InGaZnO4, recoiling O atom, layered, Ga/Zn-ordered structure, axes b < a < c, bonded to 3 In and 1 Zn, 182-atom cell at 0 K, kicked along [0.54 -0.85 1], 38° from pointing at a bonded neighbour, on a line that passes 0.7 Å from the O atom 4.7 Å ahead, one trajectory after a recoil of 18.8 eV / r2SCAN molecular dynamics (remark: may be off, as a trajectory didn't conserve energy well) / closest In-In approach in the cell: 2.96 Å / closest In-O approach in the cell: 1.56 Å / closest In-Zn approach in the cell: 3.10 Å / closest O-O approach in the cell: 1.86 Å / closest O-Zn approach in the cell: 1.65 Å / closest Zn-Zn approach in the cell: 2.93 Å